First-principles data

Crystal  Symmetry  System  Method  Remark  Result
gaseous TiCl3I  -  name: trichloroiodotitanium  ωB97X-D3(BJ)  -  ZPVE 0.146 eV; lowest harmonic frequency 94 cm^-1; highest ν_harm 520 cm^-1
otherwise hydrogen-covered silicon (110) surface  -  reaction PH3(g) → PH2* + H* (dissociative adsorption) at two bonded surface atoms (bare Ge and bare Ge), 1.25 nm² cell  r2SCAN+rVV10  -  d(P–Ge) at the TS (bond formed) 2.34 Å; d(H–Ge) at the TS (bond formed) 1.96 Å; TS bond length of the P–H bond that is cleaved 1.65 Å; lower bound on the TS imaginary frequency 881 cm^-1
diamond-cubic Ge  Fd-3m  La on Ge's site  DD-RSH-CAM  an unsure finite-size correction; spin-orbit coupling matters here, and is left out; less sure for a partly filled d or f shell; this method missed its lab check  transition level (1−/1+) above Ev 0.36 eV; transition level (1−/1+) below Ec 0.35 eV
Al(CH3)F2(ads) → AlF2(ads) + CH3(ads) on mixed-terminated (Al/Ni) NiAl(110)  -  -  optB88-vdW//rev-vdW-DF2  the same calculation in rev-vdW-DF2 missed its lab check  intrinsic activation energy of the surface step, from the adsorbed reactant 0.89 eV; TS energy vs. gas-phase reactant -0.91 eV